First-principles data

Within collision-limit rate theory on ωB97M-V//ωB97X-D3(BJ), the vapor-phase ligand metathesis of MoHCl3 with BH3 giving MoH2Cl2 and BH2Cl (remark: not checked against measurements; no saddle was found, and the real rate may be far lower) is found to have a log10 rate constant (upper bound, cm3 molecule-1 s-1, 100 °C, high-P limit) of -13.6, a log10 rate constant (upper bound, cm3 molecule-1 s-1, 200 °C, high-P limit) of -12.4, a log10 rate constant (upper bound, cm3 molecule-1 s-1, 300 °C, high-P limit) of -11.6 and a log10 rate constant (upper bound, cm3 molecule-1 s-1, 400 °C, high-P limit) of -11.0.
the vapor-phase ligand metathesis of Ti(C2H5)F3 with Zn(C2H5)2 giving Ti(C2H5)2F2 and Zn(C2H5)F was studied in collision-limit rate theory on ωB97M-V//ωB97X-D3(BJ) (remark: not checked against measurements; no saddle was found, and the real rate may be far lower), where its log10 rate constant (upper bound, cm3 molecule-1 s-1, 100 °C, high-P limit) equals -22.2, its log10 rate constant (upper bound, cm3 molecule-1 s-1, 200 °C, high-P limit) equals -19.5, its log10 rate constant (upper bound, cm3 molecule-1 s-1, 300 °C, high-P limit) equals -17.7 and its log10 rate constant (upper bound, cm3 molecule-1 s-1, 400 °C, high-P limit) equals -16.5.
Within collision-limit rate theory on CCSD(T)//ωB97X-D3(BJ), the vapor-phase ligand metathesis of TiH3I with BH3 giving TiH4 and BH2I (remark: not checked against measurements; no saddle was found, and the real rate may be far lower; the pair may be trapped as a complex) is found to have a log10 rate constant (upper bound, cm3 molecule-1 s-1, 100 °C, high-P limit) of -28.3, a log10 rate constant (upper bound, cm3 molecule-1 s-1, 200 °C, high-P limit) of -24.3, a log10 rate constant (upper bound, cm3 molecule-1 s-1, 300 °C, high-P limit) of -21.7 and a log10 rate constant (upper bound, cm3 molecule-1 s-1, 400 °C, high-P limit) of -19.8.
Within collision-limit rate theory on PBE0-D3(BJ)//ωB97X-D3(BJ), the gas-phase ligand exchange Ta(CH3O)5 + SiH3N(CH3)2 → Ta(N(CH3)2)(CH3O)4 + SiH3OCH3 (remark: not checked against measurements; no saddle was found, and the real rate may be far lower) is found to have a log10 rate constant (upper bound, cm3 molecule-1 s-1, 100 °C, high-P limit) of -11.2, a log10 rate constant (upper bound, cm3 molecule-1 s-1, 200 °C, high-P limit) of -11.0, a log10 rate constant (upper bound, cm3 molecule-1 s-1, 300 °C, high-P limit) of -10.8 and a log10 rate constant (upper bound, cm3 molecule-1 s-1, 400 °C, high-P limit) of -10.7.
Within collision-limit rate theory on ωB97M-V//ωB97X-D3(BJ), the gas-phase protolysis Mo(NH2)Cl3 + NH3 → Mo(NH2)2Cl2 + HCl (remark: this method missed its lab check on rates; no saddle was found, and the real rate may be far lower; the pair may be trapped as a complex) is found to have a log10 rate constant (upper bound, cm3 molecule-1 s-1, 100 °C, high-P limit) of -17.1, a log10 rate constant (upper bound, cm3 molecule-1 s-1, 200 °C, high-P limit) of -15.5, a log10 rate constant (upper bound, cm3 molecule-1 s-1, 300 °C, high-P limit) of -14.3 and a log10 rate constant (upper bound, cm3 molecule-1 s-1, 400 °C, high-P limit) of -13.5.
the vapor-phase ligand metathesis of ScHBr2 with SiH4 giving ScH2Br and SiH3Br was studied in collision-limit rate theory on CCSD(T)//ωB97X-D3(BJ) (remark: not checked against measurements; no saddle was found, and the real rate may be far lower), where its log10 rate constant (upper bound, cm3 molecule-1 s-1, 100 °C, high-P limit) equals -30.0, its log10 rate constant (upper bound, cm3 molecule-1 s-1, 200 °C, high-P limit) equals -25.4, its log10 rate constant (upper bound, cm3 molecule-1 s-1, 300 °C, high-P limit) equals -22.4 and its log10 rate constant (upper bound, cm3 molecule-1 s-1, 400 °C, high-P limit) equals -20.2.
the abstraction reaction VOCl3 + SiCl3 → VOCl2 + SiCl4 in the gas phase was studied in collision theory for hard spheres 5 Å across (remark: not checked against measurements; no saddle was found, and the real rate may be far lower), where its log10 rate constant (upper bound, cm3 molecule-1 s-1, 100 °C, high-P limit) equals -9.6, its log10 rate constant (upper bound, cm3 molecule-1 s-1, 200 °C, high-P limit) equals -9.5, its log10 rate constant (upper bound, cm3 molecule-1 s-1, 300 °C, high-P limit) equals -9.5 and its log10 rate constant (upper bound, cm3 molecule-1 s-1, 400 °C, high-P limit) equals -9.5.
Within collision-limit rate theory on ωB97M-V//ωB97X-D3(BJ), the vapor-phase ligand metathesis of HfH2Cl2 with BH3 giving HfH3Cl and BH2Cl (remark: not checked against measurements; no saddle was found, and the real rate may be far lower; the pair may be trapped as a complex) is found to have a log10 rate constant (upper bound, cm3 molecule-1 s-1, 100 °C, high-P limit) of -25.4, a log10 rate constant (upper bound, cm3 molecule-1 s-1, 200 °C, high-P limit) of -21.9, a log10 rate constant (upper bound, cm3 molecule-1 s-1, 300 °C, high-P limit) of -19.5 and a log10 rate constant (upper bound, cm3 molecule-1 s-1, 400 °C, high-P limit) of -17.9.
Within collision-limit rate theory on PBE0-D3(BJ)//ωB97X-D3(BJ), the protolysis reaction ScBr3(g) + (CH3)2NNH2(g) → Sc(CH3N(CH3)NH)Br2(g) + HBr(g) (remark: the same calculation in ωB97M-V missed its lab check on rates; no saddle was found, and the real rate may be far lower; the pair may be trapped as a complex) is found to have a log10 rate constant (upper bound, cm3 molecule-1 s-1, 100 °C, high-P limit) of -12.2, a log10 rate constant (upper bound, cm3 molecule-1 s-1, 200 °C, high-P limit) of -11.9, a log10 rate constant (upper bound, cm3 molecule-1 s-1, 300 °C, high-P limit) of -11.6 and a log10 rate constant (upper bound, cm3 molecule-1 s-1, 400 °C, high-P limit) of -11.4.
the vapor-phase ligand metathesis of RhHF5 with AlH3 giving RhH2F4 and AlH2F was studied in collision theory for hard spheres 5 Å across (remark: not checked against measurements; no saddle was found, and the real rate may be far lower; the pair may be trapped as a complex), where its log10 rate constant (upper bound, cm3 molecule-1 s-1, 100 °C, high-P limit) equals -9.4, its log10 rate constant (upper bound, cm3 molecule-1 s-1, 200 °C, high-P limit) equals -9.3, its log10 rate constant (upper bound, cm3 molecule-1 s-1, 300 °C, high-P limit) equals -9.3 and its log10 rate constant (upper bound, cm3 molecule-1 s-1, 400 °C, high-P limit) equals -9.2.
Within collision-limit rate theory on r²SCAN-D4//ωB97X-D3(BJ), the gas-phase reaction of SnCl2 with HN(CH3)2 giving Sn(N(CH3)2)Cl and HCl (remark: the same calculation in ωB97M-V missed its lab check on rates; no saddle was found, and the real rate may be far lower) is found to have a log10 rate constant (upper bound, cm3 molecule-1 s-1, 100 °C, high-P limit) of -20.4, a log10 rate constant (upper bound, cm3 molecule-1 s-1, 200 °C, high-P limit) of -18.3, a log10 rate constant (upper bound, cm3 molecule-1 s-1, 300 °C, high-P limit) of -16.9 and a log10 rate constant (upper bound, cm3 molecule-1 s-1, 400 °C, high-P limit) of -15.9.
the protolysis reaction InF3(g) + (CH3)2NNH2(g) → In(CH3N(CH3)NH)F2(g) + HF(g) was studied in collision-limit rate theory on CCSD(T)//ωB97X-D3(BJ) (remark: the same calculation in ωB97M-V missed its lab check on rates; no saddle was found, and the real rate may be far lower; the pair may be trapped as a complex), where its log10 rate constant (upper bound, cm3 molecule-1 s-1, 100 °C, high-P limit) equals -10.8, its log10 rate constant (upper bound, cm3 molecule-1 s-1, 200 °C, high-P limit) equals -10.7, its log10 rate constant (upper bound, cm3 molecule-1 s-1, 300 °C, high-P limit) equals -10.7 and its log10 rate constant (upper bound, cm3 molecule-1 s-1, 400 °C, high-P limit) equals -10.6.
Within collision-limit rate theory on PBE0-D3(BJ)//ωB97X-D3(BJ), the gas-phase ligand exchange Ti(N(CH3)2)2Cl2 + AlH3 → TiH(N(CH3)2)2Cl + AlH2Cl (remark: not checked against measurements; no saddle was found, and the real rate may be far lower; one step's saddle wasn't found in DFT; the pair may be trapped as a complex) is found to have a log10 rate constant (upper bound, cm3 molecule-1 s-1, 100 °C, high-P limit) of -13.1, a log10 rate constant (upper bound, cm3 molecule-1 s-1, 200 °C, high-P limit) of -12.1, a log10 rate constant (upper bound, cm3 molecule-1 s-1, 300 °C, high-P limit) of -11.4 and a log10 rate constant (upper bound, cm3 molecule-1 s-1, 400 °C, high-P limit) of -10.9.
Within collision-limit rate theory on PBE0-D3(BJ)//ωB97X-D3(BJ), the protolysis reaction InF3(g) + (CH3)3CNH2(g) → In((CH3)3CNH)F2(g) + HF(g) (remark: the same calculation in ωB97M-V missed its lab check on rates; no saddle was found, and the real rate may be far lower; the pair may be trapped as a complex) is found to have a log10 rate constant (upper bound, cm3 molecule-1 s-1, 100 °C, high-P limit) of -12.1, a log10 rate constant (upper bound, cm3 molecule-1 s-1, 200 °C, high-P limit) of -11.8, a log10 rate constant (upper bound, cm3 molecule-1 s-1, 300 °C, high-P limit) of -11.5 and a log10 rate constant (upper bound, cm3 molecule-1 s-1, 400 °C, high-P limit) of -11.3.
Ti(NH2)2F2 + NH3 → Ti(NH2)3F + HF (gas-phase protonolysis) was studied in collision-limit rate theory on ωB97M-V//ωB97X-D3(BJ) (remark: this method missed its lab check on rates; no saddle was found, and the real rate may be far lower), where its log10 rate constant (upper bound, cm3 molecule-1 s-1, 100 °C, high-P limit) equals -24.4, its log10 rate constant (upper bound, cm3 molecule-1 s-1, 200 °C, high-P limit) equals -21.2, its log10 rate constant (upper bound, cm3 molecule-1 s-1, 300 °C, high-P limit) equals -19.1 and its log10 rate constant (upper bound, cm3 molecule-1 s-1, 400 °C, high-P limit) equals -17.6.
the gas-phase ligand exchange MgCp2 + Al(CH3)3 → Mg(CH3)Cp + Al(CH3)2Cp was studied in collision-limit rate theory on r²SCAN-D4//ωB97X-D3(BJ) (remark: not checked against measurements; no saddle was found, and the real rate may be far lower; one step's saddle wasn't found in DFT), where its log10 rate constant (upper bound, cm3 molecule-1 s-1, 100 °C, high-P limit) equals -20.1, its log10 rate constant (upper bound, cm3 molecule-1 s-1, 200 °C, high-P limit) equals -17.6, its log10 rate constant (upper bound, cm3 molecule-1 s-1, 300 °C, high-P limit) equals -16.0 and its log10 rate constant (upper bound, cm3 molecule-1 s-1, 400 °C, high-P limit) equals -14.9.